DFT results

compound & symmetry & case & method & remark & result \\
\hline
NbWS2Se2 & Cm & sheet, 4 layers & DFT-PBEsol & - & N(E) within ~0.2 eV of E$_{F}$ 0.523 states/eV per atom \\
RuCoGeSi & P21 & (100) surface, 13.9 Å film & DFT (LDA) & - & N(E) within ~0.2 eV of E$_{F}$ 0.624 states/eV per atom; degree of spin polarisation around E$_{F}$ -7.33 %; largest on-site spin moment 0.430 Bohr magnetons \\
WP2 & Cmc21 & (010) surface, 5.6 Å film & BLYP & - & N(E) within ~0.2 eV of E$_{F}$ 0.776 states/eV per atom \\
HfTiGe2 & Amm2 & (010) surface, 3.8 Å film & vdW-DF2 & - & N(E) within ~0.2 eV of E$_{F}$ 1.267 states/eV per atom \\
ZrWC(11$\bar{2}$0) slab & P3m1, no. 156 & 4.7 Å slab & DFT-PBE & - & N(E) within ~0.2 eV of E$_{F}$ 0.600 states/eV per atom \\
W$_{4}$Mo(100) slab & C2/m, no. 12 & 19.3 Å slab & DFT-PBEsol & - & N(E) within ~0.2 eV of E$_{F}$ 0.630 states/eV per atom \\
NbW$_{2}$S$_{5}$Se & Cm, no. 8 & - & MS2 & - & N(E) within ~0.2 eV of E$_{F}$ 0.347 states/eV per atom \\
C54 titanium digermanide & Fddd, no. 70 & - & rSCAN & - & N(E) within ~0.2 eV of E$_{F}$ 0.340 states/eV per atom \\
WC-type tungsten mononitride(11$\bar{2}$0) slab & - & 8.5 Å slab & DFT-PBE & - & N(E) within ~0.2 eV of E$_{F}$ 0.501 states/eV per atom \\
zinc-blende tantalum carbide & - & - & rev-vdW-DF2 & - & N(E) within ~0.2 eV of E$_{F}$ 0.358 states/eV per atom; Fermi velocity averaged over the Fermi surface 6.957 10⁵ m/s \\
Hf$_{4}$ZnSi(100) slab & I422, no. 97 & 9.9 Å slab & DFT-PBE & - & N(E) within ~0.2 eV of E$_{F}$ 0.929 states/eV per atom \\
Ti4CrFe2Ni & R3m & (11-20) surface, 6.3 Å film & r²SCAN+rVV10 & doubtful & N(E) within ~0.2 eV of E$_{F}$ 1.099 states/eV per atom \\
In$_{3}$NPSb & P3m1, no. 156 & - & DFT-PBEsol & - & N(E) within ~0.2 eV of E$_{F}$ 0.195 states/eV per atom; G$_{H}$ 22.02 GPa; VRH Young's modulus 59.11 GPa; elastic stiffness c11 91.87 GPa; elastic stiffness c12 44.58 GPa; elastic stiffness c13 42.75 GPa \\
Fe$_{2}$PtCo & Pmmm, no. 47 & - & rSCAN & - & N(E) within ~0.2 eV of E$_{F}$ 0.865 states/eV per atom; Fermi velocity averaged over the Fermi surface 3.379 10⁵ m/s; degree of spin polarisation around E$_{F}$ -68.16 %; largest on-site spin moment 3.006 Bohr magnetons \\
SrPtIn$_{2}$ & Cmcm, no. 63 & - & DFT-PBEsol & - & N(E) within ~0.2 eV of E$_{F}$ 0.422 states/eV per atom \\
ScNbSe$_{2}$Te$_{2}$ & Pmn2$_{1}$, no. 31 & two-dimensional structure, thickness 1 layer & optB88-vdW & doubtful & N(E) within ~0.2 eV of E$_{F}$ 0.320 states/eV per atom \\
Si3C2Ge & I-4m2 & (100) surface, 8.1 Å film & DFT-PBEsol & - & N(E) within ~0.2 eV of E$_{F}$ 0.183 states/eV per atom \\
VReSi4 & C2/m & (100)-oriented surface, slab thickness = 19.1 Å & DFT-r2SCAN & - & N(E) within ~0.2 eV of E$_{F}$ 0.293 states/eV per atom \\
CaAl2PbSi & P3m1 & - & DFT-PBE & - & N(E) within ~0.2 eV of E$_{F}$ 0.251 states/eV per atom \\
In$_{2}$GaSbAs$_{2}$ & P3m1, no. 156 & - & PW91 & - & N(E) within ~0.2 eV of E$_{F}$ 0.067 states/eV per atom \\
Ru$_{2}$PtNi(110) slab & P4mm, no. 99 & 3.8 Å slab & WC & - & N(E) within ~0.2 eV of E$_{F}$ 1.554 states/eV per atom \\
HfZrSi$_{2}$ & - & (100)-cut slab, ~11 Å thick, indexed on the ordered crystal's axes, outermost Zr replaced by Sc & DFT-PBE & - & N(E) within ~0.2 eV of E$_{F}$ 0.451 states/eV per atom \\
Nb$_{5}$Sb$_{4}$(001) slab & I4/m, no. 87 & 7.1 Å slab & DFT-PBE & - & N(E) within ~0.2 eV of E$_{F}$ 0.870 states/eV per atom \\
Cu$_{3}$Zn(11$\bar{2}$0) slab & R$\bar{3}$m, no. 166 & 5.1 Å slab & DFT (LDA) & - & N(E) within ~0.2 eV of E$_{F}$ 0.384 states/eV per atom \\